Task: estimate the PBE0-D3(BJ) result for the gas-phase reaction ZrCp(NMe2)3 → Zr(NMe2)3 + Cp.
Answer: shortest Zr-C distance to the leaving ligand in the reactant 2.529 Å, longest Zr-C distance to the leaving ligand in the reactant 2.578 Å, total Wiberg-Mayer bond order to the leaving ligand 1.01, Bader charge on the leaving ligand in the reactant -0.57 e and electronic dissociation energy to unrelaxed fragments 467 kJ/mol

Q: What does rev-vdW-DF2 give for Ru_3 cluster on hydroxylated α-Al2O3(0001) with 15.3 bridging OH groups per nm² (unreacted with the surface) (remark: the same calculation in r2SCAN+rVV10 missed its lab check)?
A: The energy of the heaped or upright form less the flat-lying form is -0.31 eV.

Q: What does r2SCAN give for Ir (space group Fm-3m) (remark: not checked against measurements)?
A: The bulk ballistic conductance per area at 300 K (along [011]) is 2.01 ×10¹⁵ S/m².

Q: What does LAK ΔSCF on r2SCAN geometries give for an O atom (neighbours Zn at 1.89 Å (which has 4 O), Zn at 1.97 Å (5 O), In at 2.09 Å (6 O)) in a-InGaZnO4 (cooling rate 270 K/ps) (defect-free, quenched sample 2) (remark: not checked against measurements; a learned potential made the glass)?
A: The core-level O 1s binding-energy shift (relative to its element's mean in the defect-free film) is -0.72 eV.

Q: What does r2SCAN + T-matrix and Boltzmann transport give for a Zn dopant on a B site in c-AsB (charge -1, no free-carrier scattering, 1e20 defects/cm³) (remark: this method missed its lab check on dopants that give free carriers)?
A: The mean phonon-defect scattering rate (1.5 THz) is 0.31 ns⁻¹, the mean phonon-defect scattering rate (2 THz) is 1.3 ns⁻¹, the mean phonon-defect scattering rate (3 THz) is 34 ns⁻¹, the mean phonon-defect scattering rate (4 THz) is 110 ns⁻¹, the mean phonon-defect scattering rate (6 THz) is 60 ns⁻¹ and the mean phonon-defect scattering rate (8 THz) is 36 ns⁻¹.

Task: estimate the optB88-vdW on rev-vdW-DF2 geometries result for an ordered monolayer of the sulfonic acid C12H26O3S (R-SO3H → RSO3* + H*, R = dodecyl, H* on a surface anion) on bare monoclinic WO3(001) (1.84 molecules per nm², 1 per cell) (remark: this kind of calculation missed its lab check; such changes were mostly too negative; protons moved, so the layer isn't quite the equation's product).
Answer: change in work function on coating (the step in the vacuum level, with no band bending) -0.61 eV

Task: estimate the optB88-vdW//rev-vdW-DF2 result for *CHCHCHCO → *CCHCHCO + *H over Rh(111) (remark: not checked against measurements).
Answer: reaction energy (each species adsorbed separately) -0.26 eV

Task: estimate the HSE06 result for an Au–F defect pair (Au_Si–F_i) in diamond cubic Si (charge 0, spin 1, about Cs symmetry, nucleus: Si with 3 Si at 2.33 to 2.34 Å and 1 Au at 2.43 Å, with the most spin, mean of 3 alike) (remark: the ground state is unsure; the isotropic part lacks core polarization).
Answer: principal ²⁹Si hyperfine value (smallest in size) -31.2 MHz, principal ²⁹Si hyperfine value (middle in size) -31.4 MHz and principal ²⁹Si hyperfine value (largest in size) -84.4 MHz

Q: What does r2SCAN-D4/SMD//B3LYP-D4 with no outer waters give for the aqueous conversion of [Co(H2O2)(O2)(H2O)4]⁺ (octahedral, quintet, ligand bound by 1 O and 1 OH, protonated at O and coordinated O) to [Co(HO2)2(H2O)4]⁺ (octahedral, singlet, ligand bound by 2 O, protonated at O ×2) (balanced by liquid water; ligand, in any protonation state: peroxide) (remark: not checked against measurements; a ligand is largely a radical, so the oxidation state is only formal)?
A: The standard Gibbs energy change at 25 °C is -6.2 kJ/mol.

Task: estimate the ωB97M-V with measured sublimation enthalpies and rev-vdW-DF2's formation energy of the solid result for the reaction 2 TaI5(g) + 11 [Al(CH3)2Cl]2(g) → Ta2Al(s) + 10 Al(CH3)2I(g) + 11 Al(CH3)Cl2(g) + 13 CH3(g) (remark: this method missed its lab check).
Answer: reaction enthalpy at 298 K 32.63 eV

Task: estimate the RPBE//r2SCAN+rVV10 result for the reaction AsH2* + H* → AsH* + H2(g) (elimination from an adsorbed fragment; the group's H leaves with the other site's H) at a threefold atom at the trench's edge and the dimer atom that it bears (Ga-AsH2 and As-H) on otherwise pristine GaAs(001)-(2×4)β2 (2.55 nm² cell) (remark: not checked against measurements; the path's product lies well above the lowest).
Answer: reaction energy (to the separated products) 1.46 eV, reaction energy (to the adsorbed products, before desorption) 1.47 eV and desorption energy of the gaseous product -0.01 eV

Q: What does r2SCAN with HSE06 band edges + a hydrogenic model with r2SCAN's band mass give for interstitial Zn in cubic SrTiO3 (space group Pm-3m) (remark: a lower state may be missing; the host's gap is unsure)?
A: The transition level above valence band (+2/+1) is 3.33 eV, the transition level below conduction band (+2/+1) is 0.00 eV, the transition level above valence band (+1/0) is 3.33 eV and the transition level below conduction band (+1/0) is 0.00 eV.